Simulation summary

When a Fe-for-Ga substitution paired with a vacant Ga site ($\mathrm{Fe_{Ga}}$–$\mathrm{Va_{Ga}}$) in GaN (charge -2, spin 3, about C1 symmetry, nucleus: Ga with 4 N at 1.86 to 1.98 Å, 3.13 Å from the atom with the most spin, mean of 2 alike) is calculated with DD-PBE0 on HSE06 geometries (remark: the isotropic part lacks core polarization), the gallium-69 contact hyperfine constant is 14.3 MHz and the anisotropic part (A∥ − a$_{iso}$)/2 of the ⁶⁹Ga hyperfine interaction is 1.51 MHz.